Computed values

* ordered GaP0.5Sb0.5 (Pmc21): HSE06 ΔHf -0.32 eV atom⁻¹
* Ge1 Te5 (Cmcm): PBEsol (remark: doubtful: it includes the strain energy of another functional's geometry) ΔHf 0.17 eV atom⁻¹
* Co2 Cu1 Ga1 Te4 (I-42m): MACE-MPA-0 (machine-learned potential) (remark: not the ground state) ΔHf -0.06 eV atom⁻¹
* F6 Ga1 Sb1 (R-3): HSE06 ΔHf -2.52 eV atom⁻¹
* Co1 Cr1 Ge1 (P63/mmc): LDA (remark: doubtful: it includes the strain energy of another functional's geometry) ΔHf -0.11 eV atom⁻¹
* Cu1 P1 Pt5 (P4/mmm): optPBE-vdW ΔHf -0.21 eV atom⁻¹
* Li2 Mg1 Sn1 (F-43m): SevenNet-0 (machine-learned potential) ΔHf -0.34 eV atom⁻¹
* ordered NiIrGe0.5Si0.5 (P4/mmm): LDA (remark: doubtful: it includes the strain energy of another functional's geometry) ΔHf -0.17 eV atom⁻¹
* LiICl2 (P63/mmc): PBEsol ΔHf -1.07 eV atom⁻¹
* Au1 Cu2 La1 (Amm2): PBEsol ΔHf -0.37 eV atom⁻¹
* ordered Hf0.5Ti1.5MoGe2 (Amm2): OFR2 (remark: doubtful: it includes the strain energy of another functional's geometry) ΔHf -0.58 eV atom⁻¹
* Co1 Ru1 Si1 (P4/nmm): r2SCAN-L (remark: doubtful: it includes the strain energy of another functional's geometry) ΔHf -0.30 eV atom⁻¹